Calculated properties

At the r2SCAN+rVV10 level, a neutral N-on-C antisite in Mn₂RuC₆N₆ (P3̄1m) (relative to the pure elements, supercell of 30 atoms) (remark: doubtful: it includes the strain energy of another functional's geometry) shows a defect formation energy of 1.09 eV. At the HSE06+D3(BJ) level, a neutral Ta monovacancy (next to 1 S and 5 Se) in Hf₃Ta₂S₂Se₈ (Cm) (relative to the pure elements, supercell of 30 atoms) (remark: doubtful: it includes the strain energy of another functional's geometry) shows a defect formation energy of 3.90 eV. At the MS1 level, neutral interstitial O in Sr₂GdRuO₆ (P2₁/c) (relative to the pure elements, supercell of 40 atoms) (remark: not the ground state; doubtful: it includes the strain energy of another functional's geometry) shows a defect formation energy of 1.14 eV. According to DFT (r2SCAN), a neutral Sn-on-Sc antisite (12-fold site) in Sc₆Sn₂Ge (P31m) (relative to the pure elements, supercell of 27 atoms) has a defect formation energy of 0.47 eV. At the DFT (r2SCAN) level, a neutral P vacancy (site 1 of 2) in La6As2P3Se (P-1) (36-atom cell, from the pure elements) shows a defect formation energy of 4.26 eV. At the DFT (r2SCAN) level, a neutral Ga monovacancy in GaAlNAs (P222₁) (relative to the pure elements, supercell of 32 atoms) shows a defect formation energy of 1.20 eV. According to PET-MAD-S 1.6+D3(BJ) (machine-learned potential), a neutral Hg-on-Cd antisite in CdHg3S2Te2 (Amm2) (32-atom cell, from the pure elements) has a defect formation energy of 0.90 eV. At the BLYP+D3(BJ) level, a neutral N-on-P antisite (site 2 of 2) in In₃N₂P (R3) (relative to the pure elements, supercell of 24 atoms) (remark: doubtful: it includes the strain energy of another functional's geometry) shows a defect formation energy of -0.73 eV.